Computed values

Q: What does r²SCAN-D4/SMD//B3LYP-D4 give for aqueous-phase scission of the germanium–silicon bond in GeH2(SiH3)-SiH3 (a molecular model for SiGe) by the HF2⁻ ion (no further explicit waters, etchant at 1 mol/L, an alternative to the lowest path found, associative path) (remark: this method missed its lab check; with so few waters the barrier may be far off; ωB97M-V's barriers for Ge and SiGe are far above those from measured etch rates)?
A: The ΔG‡(25 °C, largest rise from reactants or any earlier minimum) is 141.4 kJ mol⁻¹.